Pd2Si (palladium silicide) (P-62m, #189), vacancies created by randomly removing Si atoms, concentration 37% on the silicon sublattice, 12.2 per 100 sites overall by LDA on PBEsol geometries (remark: the lattice partly rebuilt itself on relaxing; a cell changed shape, which a film might not allow) => Fermi-level DOS per atom 0.42 states/(eV atom)
ZnInGaO4 (indium gallium zinc oxide) (R3m, #160), Ag_Ga center, Δμi = 0 for all elements, relative to the elemental phases by r²SCAN with HSE06 band edges (remark: not checked against measurements) => formation energy with the Fermi level at midgap 5.74 eV, most stable charge state with the Fermi level at midgap 0.00 e
isolated neutral Se–La atom pair, lowest state found, a positive value means La is the positive end of the dipole by scalar-relativistic r²SCAN => electric dipole moment at an internuclear distance of 0.3 Å -2.96 D, electric dipole moment at an internuclear distance of 0.35 Å -2.58 D, electric dipole moment at an internuclear distance of 0.4 Å -1.25 D, electric dipole moment at an internuclear distance of 0.45 Å -1.20 D, electric dipole moment at an internuclear distance of 0.5 Å 0.74 D, electric dipole moment at an internuclear distance of 0.6 Å 0.73 D
O-precovered Ru(10-15) (14.8 O per nm²) with adsorbed C2, 1.35 nm² of surface per periodic cell by rev-vdW-DF2 (remark: this method missed its lab check on clean surfaces; the layer rearranges into a higher form than its reference, and a lower one may exist; the search may have missed a lower arrangement of the layer) => E_f (vs. CH4(g), H2(g)) 4.75 eV, ΔE_ads relative to the clean surface (positive = weaker adsorption) 2.84 eV
gas-phase ion-pair formation e⁻ + HfCl(OMe) → Hf(OMe)⁺ + Cl⁻ + e⁻ by CCSD(T)//ωB97X-D3(BJ) (remark: not checked against measurements; the spin-orbit correction may lower a closed shell slightly too much; spin-contaminated) => thermodynamic threshold (T = 0 K) 7.86 eV
isolated neutral K–Fe atom pair, lowest state found, a positive value means Fe is the positive end of the dipole by scalar-relativistic r²SCAN => electric dipole moment at an internuclear distance of 1.8 Å -5.29 D, electric dipole moment at an internuclear distance of 2 Å -5.63 D, electric dipole moment at an internuclear distance of 2.2 Å -5.87 D, electric dipole moment at an internuclear distance of 2.4 Å -6.09 D
vacant O site near the boundary between non-crystalline HfO2 and non-crystalline InGa3Zn2O8, 0.7 Å into the amorphous InGa3Zn2O8 from interface 1, total charge 0, reaction: the O vacancy + H2 → 2 H on its cations by r²SCAN+rVV10 (remark: one path at one site in one model; an end point may not be fully relaxed; not checked against measurements) => initial-state energy relative to the isolated neutral site and gas-phase H2 0.17 eV
amorphous SiO2 with 4.1 OH/nm², reaction [C5H13O2Si]* + Mo(cht)(CO)3 → [C5H13O2Si]Mo(cht)(CO)2* + CO (Mo(cht)(CO)3 = tricarbonyl(cycloheptatriene)molybdenum) at a full inhibitor layer of trimethoxy(propyl)silane (bound by Si(nPr)(OMe)3 + H* → SiC5H13O2* + CH4O; 2.8 per nm²), cell footprint 1.45 nm² by HSE06-D3(BJ)//r²SCAN+rVV10 (remark: not checked against measurements; an unconfirmed saddle; one patch of a glass that a learned potential made; the slab has a lower form) => TS energy relative to separated reactants 1.33 eV, energy barrier with respect to the adsorbed state 1.96 eV